Calculated properties

| Compound | Symmetry | Theory | Remark | Electron effective mass [m_0] |
|---|---|---|---|---|
| Be₂Sn₂P₃Sb | No. 5 | LAK | - | 0.35 |
| BiSb₃In₄O₁₂ | No. 6 | DFT (r2SCAN) | - | 0.69 |
| YAlN₂ | No. 156 | DFT (PBEsol) | - | 0.25 |
| ScLiSe₂ | No. 160 | DFT (r2SCAN) | - | 0.87 |
| Sc₂Br₄ICl | No. 8 | sX-LDA | - | 1.05 |
| Ti₄Pt₄Sn₃Si | No. 38 | rev-vdW-DF2 | doubtful | 0.62 |
| Sc₂S₂Se | No. 166 | DFT (LDA) | - | 0.64 |
| Ag2Al2STe2Se | C2 | DFT (r2SCAN) | - | 0.19 |
| GaBP2 | P3m1 | DFT (PBEsol) | doubtful: the gap is so narrow that the bands may be inverted | 0.31 |
| Cu₂ZnBr₄ | No. 121 | SCAN+rVV10 | - | 0.26 |
| Pb₅S₃Se₂ | No. 166 | DFT (r2SCAN) | doubtful | 0.16 |
| Fr₂ZnTe₂ | No. 72 | DFT (r2SCAN) | - | 0.21 |
| In₂Al₄Sb₃As₃ | No. 156 | HSEsol | - | 0.12 |
| LuInGa₂N₄ | No. 82 | DFT (PBEsol) | - | 0.19 |
| NaRa₂O₆Br | No. 225 | WC | - | 0.41 |
| PbMgZn₂Se₂Te₂ | No. 8 | v2-sregTM | doubtful | 0.67 |
| RbOsF6 | R-3m | DFT (r2SCAN) | - | 5.50 |
| BaV₂As₂O₁₁ | No. 166 | r2SCAN+D3(BJ) | - | 0.78 |
| MgLaNO | Pmc21 | DFT (r2SCAN) | - | 0.38 |
| ScHOSe | P21/m | DFT (r2SCAN) | - | 1.25 |
| Fr2CsH3 | I4/mmm | DFT (r2SCAN) | - | 0.42 |
| Ga₂AlP₂Sb | No. 8 | DFT (LDA) | - | 0.24 |
| Li₄Si₂SeS₅ | No. 1 | DFT (PBEsol) | - | 0.48 |
| Ba₆SnS₈ | No. 225 | DFT (r2SCAN) | - | 0.42 |